Computed values

ZrReSi (P31m), Ti substituting for Zr, 1 in 9 by r²SCAN → near-Fermi-level density of states (DOS, window half-width ≈ 0.4 eV) 0.248 states/eV per atom
tetragonal ordered W$_{0.25}$Mo$_{0.75}$ (P4/mmm), at a (001) biaxial strain of +1.5% by r²SCAN → near-Fermi-level density of states (DOS, window half-width ≈ 0.4 eV) 0.536 states/eV per atom
rhombohedral H4 Nb1 Ti1 (R$\bar{3}$m), neutral H monovacancy (V$_\text{H}$) (4-fold site), supercell size: 24 atoms by WC → near-Fermi-level density of states (DOS, window half-width ≈ 0.4 eV) 0.421 states/eV per atom
trigonal Au3 Bi1 Cu2 In2 Sn1 (P3m1) by DFT-LDA → near-Fermi-level density of states (DOS, window half-width ≈ 0.4 eV) 0.328 states/eV per atom
orthorhombic Hf3 Ni2 Si3 (Cmcm) by r2SCAN+SOC → near-Fermi-level density of states (DOS, window half-width ≈ 0.4 eV) 0.447 states/eV per atom
tetragonal Ga3 In3 Lu1 Mg1 (P$\bar{4}$m2), neutral Mg on the Ga site (Mg$_\text{Ga}$) (next to 2 Ga, 6 In, 2 Lu and 2 Mg), supercell size: 32 atoms by PBE+D4 → near-Fermi-level density of states (DOS, window half-width ≈ 0.4 eV) 0.423 states/eV per atom
TaNbWSe6 (Cm) by DFT-LDA (remark: doubtful: the average over energy may be far from the value at the Fermi level itself, and can even change the other way) → near-Fermi-level density of states (DOS, window half-width ≈ 0.4 eV) 0.412 states/eV per atom
hexagonal Au1 Zn1 (P6$_{3}$/mmc) by GGA-PBEsol (remark: doubtful: the k-mesh, or the interpolation on it, may be too coarse) → near-Fermi-level density of states (DOS, window half-width ≈ 0.4 eV) 0.287 states/eV per atom